We ran r²SCAN on (N_O + F) near the a-SiO₂/a-InGaZnO₄ interface (model 2) (3.5 Å into the amorphous InGaZnO4 from interface 1) (remark: one site in one model; a metastable level in HSE06; the glass itself may hold the carrier; includes a wider rearrangement of the stack; its depth differs with its charge; the same calculation in HSE06 missed its lab check) and found that its transition level above valence band of amorphous InGaZnO4 (0/-1) is 1.23 eV.